Task: estimate the PBEsol result for a single quintuple layer of In<sub>2</sub>Se<sub>2</sub>Te in the α-In<sub>2</sub>Se<sub>3</sub> type with Se-In-Se-In-Te atomic sheets from the bottom (reversed state with the fourfold cation uppermost, in-plane lattice held at the polar value, polar state having the fourfold cation beneath) (remark: not checked against measurements).
Answer: voltage of the top-side vacuum with respect to the bottom-side vacuum 1.392 V

Q: What does HSE06//r2SCAN+rVV10 give for initially bare monoclinic WO3(001), after replacing 5.5 O per nm² by 2 F each (1.08 nm² cell) (remark: a rebuilt layer, which a real surface needn't reach)?
A: The vacuum-level shift ΔE<sub>vac</sub> from the unmodified surface, with the slab-interior potential as reference is 1.04 eV.

Q: What does r2SCAN give for an O atom (bonded to 1 In and 2 Ga; 3.01 Å from the defect) (the higher in coupling of 2 such) at interstitial H (charge -1; as H on metal; nearest metals Ga at 1.5 Å, In at 2.5 Å, Ga at 2.8 Å, Ga at 2.9 Å and Ga at 3.2 Å) in amorphous In-Ga oxide (In:Ga = 1:5) (remark: such values missed their lab check; a learned potential made the glass; usually not the lowest form at this charge)?
A: The ¹⁷O C_Q is 5.60 MHz and the η<sub>Q</sub> is 0.15.

Q: What does HSE06 give for the H-H pair (H<sub>i</sub>–H<sub>i</sub>) in theta-Al<sub>2</sub>O<sub>3</sub> (charge +1, spin 1/2, about C1 symmetry, nucleus: H with 1 O at 0.97 Å, part of the defect, 2.94 Å from the atom with the most spin) (remark: this charge is never the stable one)?
A: The isotropic hyperfine constant a of the ¹H nucleus is 0.09 MHz, the ¹H dipolar hyperfine coupling T (A∥ = a<sub>iso</sub> + 2T) is 2.18 MHz and the spin density integrated over the atom's Voronoi cell is -0.001 electrons.

Task: estimate the PBE0-D3(BJ)//ωB97X-D3(BJ) result for the gas-phase dissociation Co(C2Me2)(CO)2(NO) → Co(C2Me2)(CO)2 + NO (C2Me2: 2-butyne) (remark: not checked against measurements).
Answer: bond dissociation energy (BDE) at 0 K 1.02 eV

Task: estimate the PBEsol + defect scattering theory result for the O-vacancy pair (O<sub>i</sub>–V<sub>Al</sub>) in Al<sub>2</sub>Y (space group #227) (remark: not checked against measurements).
Answer: specific residual resistivity (dilute limit) 46.9 μΩ cm per at.%

Q: What does r2SCAN+rVV10 give for the reaction WF6 → WF5* + F* (dissociative adsorption) on bare Ir(111) (1.02 nm² cell)?
A: The ZPE shift of the initial-state adsorption energy (before reaction) is 0.00 eV and the ZPE correction to the reaction energy, separated reactants → product is -0.02 eV.

Q: What does r2SCAN on r2SCAN+rVV10 geometries give for an F atom (in F3Si; bonded to Si; one of 2 alike) of reacted SiF4 (split into F3Si (on Hf and O) and F (on Hf)) on bare monoclinic HfO2(001) (coverage 0.95 per nm²) (remark: the surface is metastable, as it has a lower form; other products may be lower)?
A: The ground-state q<sub>Bader</sub>(F) is -0.82 e, the Bader charge of F with the core hole (hole charge included) is 0.01 e, the adsorbate's uptake of Bader electrons in response to core ionisation (overstates the charge transfer) is 0.15 and the range of initial-state F 1s core-level shifts among like atoms (max − min) is 0.15 eV.

Q: What does r2SCAN+rVV10 give for the reaction SiH2Cl* → SiH2* + Cl* (decomposition of an adsorbed fragment; the group's Cl moves to a surface Si atom that is three or more bonds from its site, and its Si atom bonds to a surface Si atom that is two bonds from its site) at the two atoms of one dimer (Si-SiH2Cl and Si-Cl) on otherwise clean Si(001)-2×1 in which one Ge atom sits in the nearest like top site that has no bond to the site (lateral cell area of 2.36 nm²) (remark: not checked against measurements; the reference surface relaxed to a lower form)?
A: The reaction energy to the product at the most stable site found is -0.80 eV.

Task: estimate the HSE06 result for Al on Si's site next to C on Si's site in beta-Si3N4 (space group P63/m) (in its lowest form at each charge) (remark: its two charges lie on unlike sites or axes; not checked against measurements).
Answer: acceptor ionization energy (0/1-) 1.32 eV, ∂(ε(0/-1) − E<sub>VBM</sub>)/∂P -40 meV/GPa and d(E<sub>C</sub> − E<sub>T</sub>)/dp, 0/-1 level 53 meV/GPa

Q: What does HSE06 on r2SCAN geometries give for an O atom (bonded to 3 Ga; 2.94 Å from the defect) at interstitial H (charge -1; as a hydroxyl; nearest metals Zn at 2.2 Å, Zn at 2.4 Å, Ga at 2.5 Å, Ga at 3.0 Å and Ga at 3.0 Å) in Ga-Zn-O in the amorphous phase (Ga:Zn at. ratio 1:1) (remark: such values missed their lab check; a learned potential made the glass; metals trap two of the electrons; includes a lasting rearrangement of the glass)?
A: The ¹⁷O C_Q is 6.27 MHz.

Q: What does r2SCAN give for V substituting for Os at the I2 intrinsic stacking fault on (0001) in Os (space group #194) (remark: not checked against measurements)?
A: The segregation energy at the site closest to the fault plane (negative = bound) is -0.046 eV.

Task: estimate the r2SCAN+rVV10 result for a surface Zr atom (bonded to 6 O, and to N of the adsorbate; 1.0 Å below the adsorbate-free surface's top heavy atom) beside the adsorbed product of the step O-H* + O-Hf(NEtMe)3* → (O)2Hf(NEtMe)2* + HNEtMe (earlier: Hf(NEtMe)4 binds at O-H and loses NEtMe as HNEtMe) on hydroxylated m-ZrO<sub>2</sub>(001) at a bridging OH coverage of 7.5 nm⁻² (0.93 nm⁻² coverage) (remark: the product may have lower forms).
Answer: distance from Zr to its nearest bonded O neighbour 2.00 Å, largest bonded Zr–O distance 2.38 Å and bond length between surface Zr and adsorbate N 2.43 Å

Q: What does harmonic transition-state theory on RPBE//rev-vdW-DF2 give for the surface reaction HCOOH_ads → HCOO_ads + H_ads on Mo(321) with 3.6 × 10¹⁴ cm⁻² of preadsorbed N(CH<sub>3</sub>)<sub>2</sub> (lateral cell area: 1.11 nm²)?
A: The 200 °C forward rate constant, log10(k/s⁻¹) is 9.2, the 300 °C forward rate constant, log10(k/s⁻¹) is 9.9, the 400 °C forward rate constant, log10(k/s⁻¹) is 10.4 and the log10 of the reverse rate constant in s⁻¹ at 300 °C, per site at unit coverages is -2.9.

Q: What does PBEsol on r2SCAN geometries give for vacancy-assisted Be migration in MoC (space group #187) (Mo-substitutional, in a pair with V_Mo, rich limits at Δμ<sub>i</sub> = 0 or zero vacancy formation energy, whichever is reached first, without other compounds) (remark: the same calculation in r2SCAN missed its lab check; diffusion in real samples may be far faster)?
A: The activation energy of diffusion with equilibrium vacancies, Mo-rich is 8.54 eV and the activation energy of diffusion with equilibrium vacancies, C-rich is 8.09 eV.

Q: What does r2SCAN ΔSCF give for an added C atom (bonded to 4 W at 1.92 to 2.17 Å; in the electrode's outer plane that the polarization points towards) at C on O's site (in the electrode's outer plane that the polarization points towards) in a stack of W(001)/orthorhombic Hf<sub>0.5</sub>Zr<sub>0.5</sub>O<sub>2</sub>/W(001) stack with 6.0 extra O atoms per nm² (remark: atoms' shifts narrowly missed their lab check; one small model of the interface; the stack has a lower, rebuilt form; atoms move off their sites; the oxide's binding energies are probably too high)?
A: The C 1s XPS peak position in binding energy (E<sub>F</sub> = 0, calibrated to one measured peak) is 282.76 eV.

Task: estimate the rev-vdW-DF2 result for Al(CH3)2 adsorbed on Al/Rh-terminated RhAl(110) precovered with 3.0 CH2CHCH2 per nm² (1.01 nm² cell).
Answer: shortest Al-Rh distance (adsorbate Al, surface Rh) 2.62 Å, minimum Al(ads)-Al(surf) bond distance 3.00 Å, adsorbate Al–C bond length 2.00 Å and r<sub>max</sub>(C–H), adsorbate-internal bonds 1.11 Å

Task: estimate the r2SCAN result for a Ga atom (bonded to 5 O; 3.67 Å from the defect) at an O vacancy holding one H (charge -1; as H on metal; the missing O was bonded to 3 Ga; nearest metals Ga at 1.5 Å, Ga at 1.7 Å, Ga at 2.1 Å, Zn at 3.6 Å and Ga at 3.6 Å) in Ga-Zn-O in the amorphous phase (Ga:Zn at. ratio 2:1) (remark: not checked against measurements; a learned potential made the glass; metals trap two of the electrons; without the cell's charged background, about 0.2 eV higher per unit of positive charge; with the core hole its sign may differ).
Answer: initial-state ΔBE(Ga 1s) vs. the Ga mean in the defect-free film -0.47 eV and Ga 1s binding energy shift in the initial-state approximation, relative to the same atom without the defect -0.09 eV

Q: What does r2SCAN give for Ca on Ga's site next to interstitial F in wurtzite GaN (space group P63mc) (charge -1, C1 symmetry, local vibrational mode: the 4th highest of 9, mostly of atoms other than the defect's F, in a phonon gap)?
A: The mode kinetic energy fraction on N at 2.42 Å from the defect's F is 0.73, the fractional contribution to the mode kinetic energy from a Ga neighbour 2.01 Å away from the F of the defect is 0.04, the fractional contribution to the mode kinetic energy from a Ga neighbour 2.11 Å away from the F of the defect is 0.03 and the mode kinetic energy fraction on N at 2.27 Å from the defect's F is 0.02.

Q: What does RPBE give for V_O near the interface of amorphous Al<sub>2</sub>O<sub>3</sub> deposited on monolayer WSe<sub>2</sub> (1.7 Å into the amorphous Al2O3 from interface 1, total charge 0, reaction: the O vacancy + H2 → 2 H on its cations) (remark: one path at one site in one model; may include a change elsewhere in the stack; not checked against measurements)?
A: The forward reaction barrier is 0.88 eV, the activation energy of the reverse reaction is 1.72 eV and the ΔE = E<sub>final</sub> − E<sub>initial</sub> is -0.85 eV.

Q: What does r2SCAN give for a Si dangling bond (backed by three Si, a centre of the Pb family) with added NH2 near the interface of Si<sub>0.75</sub>Ge<sub>0.25</sub>(110)/SiO<sub>2</sub> interface with Si<sub>0.75</sub>Ge<sub>0.25</sub> pseudomorphically strained to Si (at a depth of 0.8 Å in the Si<sub>0.75</sub>Ge<sub>0.25</sub> from interface 2) (remark: one site in one model; shallow levels aren't counted; a lower structure may be missing; its depth differs with its charge)?
A: The thermodynamically stable charge state for all Fermi levels in the Si<sub>0.75</sub>Ge<sub>0.25</sub> gap is 0.00 e.

Task: estimate the rev-vdW-DF2 with spin-orbit coupling result for PtSSe (Se-Pt-S from the top) on ZrS<sub>2</sub> in the AbC AbC stacking (anion positions in capital letters, lowest plane first, strained to remove the lattice mismatch) (remark: not checked against measurements).
Answer: vacuum-aligned VBM (upper-side vacuum as zero, at 0.28 of the Γ-to-K path) -5.457 eV, contribution of layer 1 from the bottom to the valence band maximum 19 %, contribution of layer 2 from the bottom to the valence band maximum 81 %, M-point conduction-band minimum (CBM) measured from the upper-surface vacuum level -4.925 eV, layer 1 character of the conduction-band minimum (bottom layer = 1) 99 % and layer 2 character of the conduction-band minimum (bottom layer = 1) 1 %

Q: What does r2SCAN on r2SCAN+rVV10 geometries give for 2H-MoSe<sub>2</sub> (P63/mmc) substitutionally doped with chlorine to 3.2×10²⁰ cm⁻³ (1% of the selenium sites) (bulk, supercell with neutral dopants, fixed undoped r2SCAN+rVV10 lattice, Wyckoff site symmetry 3m, spin-orbit coupling omitted) (remark: the same calculation in HSE06 missed its lab check; another form is close in energy, and other methods may prefer it; the sampled k-points may miss some valleys)?
A: The electron optical mass is 0.635 mₑ and the unscreened plasma energy ħω_p is 0.837 eV.

Task: estimate the ωB97X-D3(BJ) result for the product complex of the gas-phase protolysis Sc(Me-amd)Cp2 + HI → Sc(Me-amd)CpI + CpH (singlet; Me-amd: N,N'-dimethylacetamidinate).
Answer: r(Sc–C) of the scissile bond 3.00 Å, Sc–C Mayer BO (bond cleaved in the reaction) 0.23, r(H–I) of the scissile bond 3.29 Å, H–I Mayer BO (bond cleaved in the reaction) 0.00, Sc–I separation for the bond created by the reaction 2.74 Å and Mayer bond order of the Sc–I bond formed in the reaction 0.91